PET-OMAD-S (machine-learned potential) predicts that monoclinic Mg2IrZn2 (space group C2/c, No. 15) has a cell volume per atom of 15.3 Å³ per atom. r²SCAN+rVV10 gives rhombohedral Bi2SSe2 (space group R3m, No. 160) a cell volume per atom of 28.0 Å³ per atom.